DFT results

Sc5Cu2 in C2/c, neutral Cu-on-Sc antisite (next to 2 Cu), 28-atom cell, Cu-rich by r²SCAN → formation energy 0.35 eV
Sr3MnN3 in No. 63, neutral nitrogen-site vacancy (site 2 of 2), 28-atom cell, from the pure elements by GGA-PBEsol → formation energy 2.99 eV